DFT results

When Sc₆Sb₂As₃Te (C2/m) is calculated with r2SCAN, the average DOS within approximately ±0.4 eV of the Fermi level is 0.277 states/eV per atom.
We ran r²SCAN+D3(BJ)-ATM on a neutral Pt-on-Se antisite (site 2 of 3) in Pt5S5Se3Te2 (P3m1) (45-atom cell) and found that its average DOS within approximately ±0.4 eV of the Fermi level is 0.256 states/eV per atom.
When a Sb_{Si} center in Al₃MnSc₃Si₂ (P31m) (on 1 of 6 sublattice sites) is calculated with r2SCAN (remark: not the ground state; doubtful: the cells may differ in a second way, such as a distortion that only some of them made, so their differences needn't come from the stated change), the average DOS within approximately ±0.4 eV of the Fermi level is 0.440 states/eV per atom, the spin polarisation near the Fermi level is -22.29 % and the highest spin magnetic moment among all atomic sites is 2.521 μ_B.
When RhRu₄ (P-3m1) is calculated with TASK, the average DOS within approximately ±0.4 eV of the Fermi level is 0.871 states/eV per atom.
We ran PBEsol on Ni₇Pd (Fm-3m) and found that its average DOS within approximately ±0.4 eV of the Fermi level is 1.514 states/eV per atom and its highest spin magnetic moment among all atomic sites is 0.720 μ_B.
When a neutral Ti_{Mo} center (site 1 of 4) in Mo₆NbTi (Amm2) (32-atom supercell) is calculated with r²SCAN+SOC, the average DOS within approximately ±0.4 eV of the Fermi level is 0.703 states/eV per atom.
We ran HSE12s on a neutral V_{Mo} center (site 3 of 3) in Al₄Mo₁₁Nb (I-42m) (32-atom supercell) and found that its average DOS within approximately ±0.4 eV of the Fermi level is 0.424 states/eV per atom.
When an Y_{U} center in Tl₃U (Pm-3m) (on 1 of 8 sublattice sites) is calculated with LDA, the average DOS within approximately ±0.4 eV of the Fermi level is 1.624 states/eV per atom, the spin polarisation near the Fermi level is 7.23 %, the total spin magnetic moment of the cell is 3.231 μ_B and the highest spin magnetic moment among all atomic sites is 2.483 μ_B.
We ran HSE06 on a Zn_{Mg} center in CuAg₅Mg₂ (Pbam) (on 1 of 8 sublattice sites) and found that its average DOS within approximately ±0.4 eV of the Fermi level is 0.240 states/eV per atom.
When a neutral Y_{Au} center (8-fold site) in Au₄RhY₅ (P4/mmm) (40-atom supercell) is calculated with HISS, the average DOS within approximately ±0.4 eV of the Fermi level is 0.498 states/eV per atom.
We ran mBEEF on Al₄Au₃MgSr₂ (P-4m2) and found that its average DOS within approximately ±0.4 eV of the Fermi level is 0.475 states/eV per atom.
We ran HSE12s on TaVSi (Pnma) and found that its average DOS within approximately ±0.4 eV of the Fermi level is 0.295 states/eV per atom.